Calculated properties

[rev-vdW-DF2] antimonselite (Sb₂Se₃): calculated band-gap energy = 0.78 eV; vs observed: band gap 1.2 eV (orthorhombic, 0 K, approximate)
[PBE+D3(BJ)] monoclinic SnPtS₄ (space group P2/m), biaxial ε∥ = -1%, (001) plane: calculated band-gap energy = 0.68 eV
[DFT (PBEsol)] Zn2STe (space group R3m), +2.25% uniaxial strain along [0001], other dimensions held: calculated band-gap energy = 0.19 eV; vs observed: unstrained ZnS0.5Te0.5 (alloy): band gap 2.36 eV
[r2SCAN meta-GGA] MnBr2, sheet, +1% biaxial strain in its plane: calculated band-gap energy = 2.74 eV
[PBE+D3(BJ)] trigonal Se (space group P3₂21), -1% uniaxial strain parallel to [0001]: calculated band-gap energy = 0.53 eV; vs observed: unstrained Se (P3121): band gap 1.8 eV (0 K)
[rVV10] trigonal Ge₂Sc₂Te₅ (space group P-3m1), uniaxial strain ∥ [1-100]: +3%, transverse dimensions constant: calculated band-gap energy = 0.75 eV
[HSE06@PBE] monoclinic InGaAlN₃ (space group Cm): calculated band-gap energy = 2.35 eV
[WC] tetragonal LuIn₂Ga (space group P4/mmm), +0.8% uniaxial strain parallel to [100]: calculated band-gap energy = 0.00 eV
[HSE06 hybrid DFT] trigonal ScGa₂AlN₄ (space group P3m1), biaxial ε∥ = +3.6%, (0001) plane: calculated band-gap energy = 3.11 eV
[HSE06@PBE] cubic K₂SeBr₆ (space group Fm-3m), P = 2 GPa: calculated band-gap energy = 2.20 eV
[HSEsol] trigonal InBiS₂ (space group P3m1): calculated band-gap energy = 1.42 eV
[LDA (VWN)] rock-salt InSe (space group Fm-3m): calculated band-gap energy = 0.00 eV; vs observed: InSe (γ): band gap 1.25 eV (direct, bulk)
[GW (G₀W₀@PBE)] CaCd2As2 (space group P-3m1): calculated band-gap energy = 0.71 eV
[GW (G₀W₀@PBE)] rock-salt LiCl: calculated band-gap energy = 9.28 eV; vs observed: band gap 9.4 eV (NaCl structure)
[PW91] α-WO₃ (space group P4/ncc): calculated band-gap energy = 0.77 eV; vs observed: WO3 (P21/c): band gap 2.75 eV (crystalline)
[PBE+U] trigonal MgNi₂O₃ (space group P-3m1), biaxial ε∥ = -3%, (0001) plane: calculated band-gap energy = 3.23 eV